CuGaSi₂O₆ (R3), Cu_Ga⁰, 40-atom cell / r2SCAN+rVV10 / net magnetic moment of the simulation cell (spin only) 2 Bohr magnetons / maximum spin magnetic moment on a single atom 0.389 Bohr magnetons
GeGa4Se7 (Pc), As substituting for Se (site 2 of 7), 1 in 28 / r2SCAN+D3(BJ) / net magnetic moment of the simulation cell (spin only) 1 Bohr magnetons / maximum spin magnetic moment on a single atom 0.365 Bohr magnetons
GaAl₂P₃ (P3m1), V_P⁰ (next to 1 Al and 3 Ga), 24-atom cell / r2SCAN meta-GGA (remark: doubtful: the moment doesn't fit the electron count, so bands are partly filled on this k-mesh) / net magnetic moment of the simulation cell (spin only) 0.554 Bohr magnetons / maximum spin magnetic moment on a single atom 0.054 Bohr magnetons
monoclinic ZrO2 (P21/c), Bi substituting for Zr, 1 in 16 / DFT-LDA / net magnetic moment of the simulation cell (spin only) 0.991 Bohr magnetons / maximum spin magnetic moment on a single atom 0.178 Bohr magnetons
Sc₃In₂AlN₆ (Amm2), Pb_In (site 2 of 2), 25% Pb / OFR2 (remark: doubtful) / net magnetic moment of the simulation cell (spin only) 0.333 Bohr magnetons / maximum spin magnetic moment on a single atom 0.075 Bohr magnetons
MgP2 (Pna21), neutral P vacancy (site 2 of 2), 48-atom cell / r2SCAN meta-GGA / net magnetic moment of the simulation cell (spin only) 1 Bohr magnetons / maximum spin magnetic moment on a single atom 0.217 Bohr magnetons
CuSiO₃ (Pmma), Ge_O (2-fold site), 1 in 24 / rVV10 (remark: not the ground state; doubtful: the moment doesn't fit the electron count, so bands are partly filled on this k-mesh) / net magnetic moment of the simulation cell (spin only) 7.318 Bohr magnetons / maximum spin magnetic moment on a single atom 0.647 Bohr magnetons
Li2FeBr4 (Cmmm), Cu substituting for Fe, 1 in 4 / TASK / net magnetic moment of the simulation cell (spin only) 13 Bohr magnetons / maximum spin magnetic moment on a single atom 3.823 Bohr magnetons